Calculated properties

[r2SCAN+D3(BJ)] trigonal VSnS₃Te (space group P3m1, #156), neutral S on the Sn site, 24-atom simulation cell: average outward displacement of the defect's nearest neighbors = -0.083 Å, max. displacement of host atoms = 0.093 Å
[EV93] InGa5As6 (space group P-4m2), neutral Ga vacancy (site 3 of 3), 24-atom cell: computed widest DOS gap near the Fermi level EF = 0.502 eV, computed gap between the highest occupied and lowest unoccupied levels = 0.000 eV
[r²SCAN] marcasite-type OsTe₂(100), 5.3 Å thick film: WF = 4.76 eV
[HSE06] trigonal Co₂NiAl₃(11-20) (space group P3m1, #156), 5.4 Å thick film (remark: doubtful: it includes the strain energy of another functional's geometry): specific surface energy = 1.52 J/m²